compound; symmetry; system; theory; remark; result
In3GaAlP2As3; No. 8; -; PBE0; doubtful: it includes the strain energy of another functional's geometry; enthalpy of mixing ΔH_mix from the Cm end members In4AlP2As3 and Ga4AlP2As3 8.428 meV per atom
TiTaAgAl3; No. 38; neutral tantalum-site vacancy, supercell size: 36 atoms; PBE; -; "average outward breathing displacement of the defect's nearest neighbours -0.055 Å; maximum change in position of a host atom 0.134 Å"
TiVO4 (100) surface; No. 119; 7.5 Å slab; PBE; -; electron work function 4.65 eV
TaW; Cmmm; (100) surface, 6.5 Å film; PBE; -; computed energy band gap 0.00 eV